First-principles data

With DFT-LDA, we obtain for Ti4ZnCoN2 (space group Amm2) (remark: doubtful: it includes the strain energy of another functional's geometry) an energy of mixing from Ti2ZnN and Ti2CoN in the Cmcm structure of -3.802 meV/atom.

With BEEF-vdW, we obtain for Bi2LuO4F (space group C2/m) a mean electron effective mass of 0.44 electron masses.

Calculations on the Hf-Zn-Al compound HfZnAl2 (space group I4/mmm, No. 139) with HSE06 hybrid DFT yield a calculated band gap of 0.0 eV.

Calculations on cubic Mg2Si (biaxially strained by +2% in the (111) plane, cell otherwise fixed) with SevenNet-0 (machine-learned potential) yield an energy relative to the unstrained cell of 6.087 meV/atom and a mean in-plane stress, positive in tension of 2.218 GPa.

Calculations on strontium gallium niobium oxide (Sr2GaNbO6) (space group Fm-3m, No. 225) with MACE-MPA-0+D3(BJ) (machine-learned potential) yield a formation energy of -2.9 eV per atom.

With DFT (PBEsol), we obtain for Ba2BO3Cl (space group P-3m1, No. 164) a static dielectric constant of 9.

Calculations on Ca4PBiBr2 (space group P2/m, No. 10) with mBEEF yield a volume of 31 Å³ per atom.

Calculations on Zn4SeS2Te (space group Cm, No. 8) with PET-OMat-S (machine-learned potential) yield a formation energy of -0.7 eV per atom.